formula & system & method & remark & integrated IR absorption intensity per cell, polarised along the surface normal [km/mol] \\
\hline
β-Si3N4(0001) with 6.0 NH2/nm² and 6.0 NH/nm² & band of the bend of NH bonded to two Si (mixed with the rock of NH2 bonded to Si; the lower in wavenumber of 2 such; one mode per cell) at the reacting site before the step N-MoF5* + NH3 → N-MoF4(NH2)* + HF (earlier: MoF6 binds at N-H and loses F as HF; one surface proton had also moved), 1.5 nm² cell & rev-vdW-DF2 & not checked against measurements & 0.1 \\
α-cristobalite SiO2(101) with 2.4 OSiMe3 and 2.4 OH per nm² & band of the antisymmetric Si-C stretch of CH3 bonded to Si (mixed with the rock of CH3 bonded to Si; one mode per cell) at the reacting site after the step O-H* + SiMe3(NMe2) → O-SiMe3* + HNMe2, 1.6 nm² cell & r2SCAN+rVV10 & not checked against measurements; one of several forms of this termination; the product may have lower forms & 0.0 \\
clean Ru(0001) & band of the wag of H bonded to Ru and Si (2 modes per cell) at the reacting site before the step SiH2Cl* → SiH2* + Cl* (earlier: SiH2Cl2 dissociates at its bond to Cl), 1.0 nm² cell & DFT (PBEsol) & not checked against measurements; two H had left the Si atom beforehand, which the equation doesn't show & 0.1 \\
Cl-covered Si(001)-2×1 & band of the rock of GeH3 bonded to Ge (2 modes per cell) at the reacting site after the step GeH4(g) + Cl* → GeH3* + HCl(g) (at a surface Ge atom next to Si), 2.4 nm² cell & r2SCAN+rVV10 & not checked against measurements; the product may have lower forms & 0.1 \\